Crystal & Space group & Case & Theory & Remark & Result \\
\hline
diamond cubic Si & Fd-3m, no. 227 & B_Si-Ge_Si, charge -1, C3v symmetry, local vibrational mode: the highest of 2, 2-fold degenerate & DFT-r2SCAN & - & harmonic wavenumber 626 cm-1; harmonic wavenumber (64-site cell, one k-point) 627 cm-1; harmonic wavenumber (¹⁰B in place of ¹¹B at the defect's B) 651 cm-1 \\
N on O's site in amorphous In-Ga-Zn oxide (In:Ga:Zn = 5:1:3) & - & at an O site originally bonded to Zn at 1.99 Å, In at 2.05 Å, In at 2.09 Å, Fermi level at the conduction band minimum, against ½N2 and ½O2 & DFT-r2SCAN & a learned potential made the glass; not checked against measurements, and a related check on crystals missed; a single hole may be bound too weakly; one site in one model & formation energy (charge 0) 4.46 eV \\
decomposition of surface-bound Ta(C2H5)F4 to surface-bound TaF4 and C2H5 on aluminum-terminated Al3Ta(110) & - & - & r²SCAN+rVV10//rev-vdW-DF2 & this method puts whole depositions too far uphill & reaction energy (each species adsorbed separately) 0.11 eV \\
the reaction PH2* → PH* + H* on Al-terminated RuAl(100) & - & - & rev-vdW-DF2 & not checked against measurements & reaction energy (each species adsorbed separately) 0.01 eV \\
GaN(0001) with NH2 and NH3 coadsorbed in a 3:1 ratio and occupying all top-layer Ga sites & - & band of the torsion of NH2 bonded to Ga (the highest in wavenumber of 4 such; one mode per cell), 1.0 nm² cell & rev-vdW-DF2 & the slab has an unscreened polarization field & harmonic wavenumber 598 cm-1 \\
the (31-41) twin boundary in hcp Ru & - & - & DFT-r2SCAN & - & shortest Ru-Ru distance 2.41 Å \\
polar orthorhombic (Pca21) HfO2 with Y on 6.25% of the cation sites, compensating vacancies on 1.56% of the O sites and uncompensated vacancies on 3.12% of the O sites & - & stress-free, one quasi-random Hf30Y2O61 cell, uniform polarization reversal with oxygen crossing the cation planes, through Pbcm & r²SCAN+rVV10 & an electronic state is unsure & mean travel of the anions relative to the cations 0.710 Å; effective charge of an anion over its travel -2.04 e \\
F on O's site in amorphous InGaZnO4 of low density (5.24 g/cm³) & - & at an O site originally bonded to Ga at 1.82 Å, In at 2.15 Å, In at 2.19 Å & DFT-r2SCAN & a learned potential made the glass; not checked against measurements; one site in one model & reaction energy of filling the O vacancy (negative if favourable) (from ½F2, charge 0 when empty and +1 when filled, Fermi level at the conduction band minimum) -5.09 eV; reaction energy of filling the O vacancy (negative if favourable) (from ½F2, charge +2 when empty and +1 when filled, Fermi level at the conduction band minimum) -5.58 eV \\
the gas-phase dissociative ionization e⁻ + GeCl2(OH) → GeCl2⁺ + OH + 2 e⁻ & - & - & CCSD(T)//ωB97X-D3(BJ) & not checked against measurements & thermochemical threshold energy at 0 K 12.38 eV \\
Mo(110) with 5.4 Cl per nm² on its terrace & - & etch step *MoCl4 + *Cl → MoCl5(g) (the Mo is an adatom, and takes Cl from the terrace), 1.12 nm² cell & transition-state theory on rev-vdW-DF2//r²SCAN+rVV10 & not checked against measurements; the products lie above the transition state & log10 of the rate constant of crossing the barrier in s⁻¹ (25 °C) -0.2; log10 of the rate constant of crossing the barrier in s⁻¹ (250 °C) 5.4; log10 of the rate constant of crossing the barrier in s⁻¹ (600 °C) 8.4 \\
imidazole adsorbed on amorphous SiO2 with 4.1 OH per nm² & - & coverage 0.69 per nm², intact & r²SCAN+rVV10 & one small patch, and a learned potential made the glass; the surface is metastable, as it has a lower form & deformation energy of the surface 0.24 eV; deformation energy of the adsorbate 0.01 eV; interaction energy of the deformed adsorbate and surface -1.54 eV; nonlocal dispersion term of the adsorption energy -0.29 eV \\
bare (111) face of platinum & - & full inhibitor layer of bis(dimethylamino)dimethylsilane (bound by SiMe2(NMe2)2 → SiC6H17N2* + ½ H2), 1.67 nm² cell, 1.2 molecules per nm² & RPBE//r²SCAN+rVV10 & r2SCAN+rVV10 missed its lab check on layers' densities and losses; another form might fill its gaps & mean reaction energy per molecule 1.33 eV; reaction energy of putting back the most weakly held molecule 1.82 eV \\